crystal & symmetry & case & theory & result \\
\hline
SrY2Ir2 & I4/mmm & 193Ir Mössbauer spectroscopy & r²SCAN & quadrupole splitting (Ir) -1.89 mm/s; field gradient Vzz (Ir) -12.3 ×10²¹ V/m²; field gradient's asymmetry (Ir) 0.00 \\
BaAuAl2Sn & I4mm & 197Au Mössbauer spectroscopy & r²SCAN & quadrupole splitting (Au) 0.64 mm/s; field gradient Vzz (Au) 6.06 ×10²¹ V/m²; field gradient's asymmetry (Au) 0.00 \\
Ag4AuAl & Cmmm & 197Au Mössbauer spectroscopy & r²SCAN & quadrupole splitting (Au) -1.09 mm/s; field gradient Vzz (Au) -10.2 ×10²¹ V/m²; field gradient's asymmetry (Au) 0.19 \\
Rb3Au3Bi2 & R-3m & 197Au Mössbauer spectroscopy & r2SCAN+rVV10 & quadrupole splitting (Au) -4.00 mm/s; field gradient Vzz (Au) -37.2 ×10²¹ V/m²; field gradient's asymmetry (Au) 0.26 \\
YRhPtAu & Pmmm & 197Au Mössbauer spectrum & r²SCAN & quadrupole splitting (Au) -1.45 mm/s; field gradient Vzz (Au) -13.7 ×10²¹ V/m²; field gradient's asymmetry (Au) 0.06 \\
BaAuGaGe2 & I-4m2 & 197Au Mössbauer spectroscopy & r²SCAN & quadrupole splitting (Au) -0.75 mm/s; field gradient Vzz (Au) -7.03 ×10²¹ V/m²; field gradient's asymmetry (Au) 0.00 \\
Sc2Rh4Ir2B & I4/mmm & 193Ir Mössbauer spectrum & r²SCAN & quadrupole splitting (Ir) -2.47 mm/s; field gradient Vzz (Ir) -16.0 ×10²¹ V/m²; field gradient's asymmetry (Ir) 0.00 \\
Zr3Ir2AuAl3 & P-62m & 193Ir Mössbauer spectroscopy & r²SCAN & quadrupole splitting (Ir) 7.11 mm/s; field gradient Vzz (Ir) 46.1 ×10²¹ V/m²; field gradient's asymmetry (Ir) 0.00 \\
AuZn2 & Cmcm & 197Au Mössbauer spectroscopy & r²SCAN & quadrupole splitting (Au) -1.23 mm/s; field gradient Vzz (Au) -11.2 ×10²¹ V/m²; field gradient's asymmetry (Au) 0.43 \\
Hf2IrAl3 & P63/mmc & 193Ir Mössbauer spectroscopy & r²SCAN & quadrupole splitting (Ir) 1.13 mm/s; field gradient Vzz (Ir) 7.32 ×10²¹ V/m²; field gradient's asymmetry (Ir) 0.00 \\
LaAuIn6 & P4/mmm & 197Au Mössbauer spectrum & r²SCAN & quadrupole splitting (Au) 0.62 mm/s; field gradient Vzz (Au) 5.87 ×10²¹ V/m²; field gradient's asymmetry (Au) 0.00 \\
PtAu2Sn2Bi2 & C2/m & 197Au Mössbauer spectrum & r²SCAN & quadrupole splitting (Au) 0.98 mm/s; field gradient Vzz (Au) 9.17 ×10²¹ V/m²; field gradient's asymmetry (Au) 0.15 \\
Pd3Au2Zn & Cmmm & 197Au Mössbauer spectroscopy & r²SCAN & quadrupole splitting (Au) -0.27 mm/s; field gradient Vzz (Au) -2.30 ×10²¹ V/m²; field gradient's asymmetry (Au) 0.85 \\
Cu7Ag2Au2 & P-1 & 197Au Mössbauer spectroscopy & r²SCAN & quadrupole splitting (Au) -1.27 mm/s; field gradient Vzz (Au) -11.1 ×10²¹ V/m²; field gradient's asymmetry (Au) 0.67 \\
Mg6IrPd5 & Cmmm & 193Ir Mössbauer spectroscopy & r²SCAN & quadrupole splitting (Ir) -0.29 mm/s; field gradient Vzz (Ir) -1.85 ×10²¹ V/m²; field gradient's asymmetry (Ir) 0.33 \\
Rh5IrPt4 & P4/mmm & 193Ir Mössbauer spectroscopy & r²SCAN & quadrupole splitting (Ir) -0.23 mm/s; field gradient Vzz (Ir) -1.50 ×10²¹ V/m²; field gradient's asymmetry (Ir) 0.00 \\
Hf2AuAl & Amm2 & 197Au Mössbauer spectroscopy & r²SCAN & quadrupole splitting (Au) 3.98 mm/s; field gradient Vzz (Au) 37.5 ×10²¹ V/m²; field gradient's asymmetry (Au) 0.05 \\
SrIrZnSn & R3m & 193Ir Mössbauer spectroscopy & r²SCAN & quadrupole splitting (Ir) 4.09 mm/s; field gradient Vzz (Ir) 26.5 ×10²¹ V/m²; field gradient's asymmetry (Ir) 0.00 \\
AcHfIrO6 & P312 & 193Ir Mössbauer spectroscopy & r²SCAN & quadrupole splitting (Ir) 3.36 mm/s; field gradient Vzz (Ir) 21.7 ×10²¹ V/m²; field gradient's asymmetry (Ir) 0.08 \\
Sc2AuZn & P4/mmm & 197Au Mössbauer spectroscopy & r²SCAN & quadrupole splitting (Au) -1.26 mm/s; field gradient Vzz (Au) -11.9 ×10²¹ V/m²; field gradient's asymmetry (Au) 0.00 \\
Ca8IrAu2 & Cm & 197Au Mössbauer spectroscopy & r²SCAN & quadrupole splitting (Au) -2.10 mm/s; field gradient Vzz (Au) -18.1 ×10²¹ V/m²; field gradient's asymmetry (Au) 0.77 \\
W2Ru5Ir & I4/mmm & 193Ir Mössbauer spectroscopy & r²SCAN & quadrupole splitting (Ir) 0.11 mm/s \\
La2Ir2Cu & Immm & 193Ir Mössbauer spectrum & r²SCAN & quadrupole splitting (Ir) 6.38 mm/s; field gradient Vzz (Ir) 38.8 ×10²¹ V/m²; field gradient's asymmetry (Ir) 0.64 \\
BaSrIrO4 & I4mm & 193Ir Mössbauer spectroscopy & r²SCAN & quadrupole splitting (Ir) -2.25 mm/s; field gradient Vzz (Ir) -14.6 ×10²¹ V/m²; field gradient's asymmetry (Ir) 0.00 \\
Y2NiAuC & P4/mmm & 197Au Mössbauer spectroscopy & r²SCAN & quadrupole splitting (Au) -0.68 mm/s; field gradient Vzz (Au) -6.40 ×10²¹ V/m²; field gradient's asymmetry (Au) 0.00 \\
Y2AuGe2 & P4/mbm & 197Au Mössbauer spectroscopy & r²SCAN & quadrupole splitting (Au) -0.34 mm/s; field gradient Vzz (Au) -3.19 ×10²¹ V/m²; field gradient's asymmetry (Au) 0.00 \\
IrNb3Te6 & P6322 & 193Ir Mössbauer spectroscopy & r²SCAN & quadrupole splitting (Ir) -0.96 mm/s; field gradient Vzz (Ir) -6.22 ×10²¹ V/m²; field gradient's asymmetry (Ir) 0.00 \\
Cs6AuH2Br3 & C2/m & 197Au Mössbauer spectroscopy & r2SCAN+rVV10 & quadrupole splitting (Au) 0.25 mm/s; field gradient Vzz (Au) 2.12 ×10²¹ V/m²; field gradient's asymmetry (Au) 0.80 \\
AgPdAuF6 & P42nm & 197Au Mössbauer spectrum & r²SCAN & quadrupole splitting (Au) 0.26 mm/s; field gradient Vzz (Au) 2.32 ×10²¹ V/m²; field gradient's asymmetry (Au) 0.56 \\
Y3MgRuIr2Zn2 & Amm2 & 193Ir Mössbauer spectrum & r²SCAN & quadrupole splitting (Ir) 2.70 mm/s; field gradient Vzz (Ir) 16.8 ×10²¹ V/m²; field gradient's asymmetry (Ir) 0.51 \\
Sc4CoRh2Au & R-3m & 197Au Mössbauer spectroscopy & r²SCAN & quadrupole splitting (Au) -0.16 mm/s; field gradient Vzz (Au) -1.50 ×10²¹ V/m²; field gradient's asymmetry (Au) 0.00 \\
CaIrP & P213 & 193Ir Mössbauer spectroscopy & r²SCAN & quadrupole splitting (Ir) 4.55 mm/s; field gradient Vzz (Ir) 29.5 ×10²¹ V/m²; field gradient's asymmetry (Ir) 0.00 \\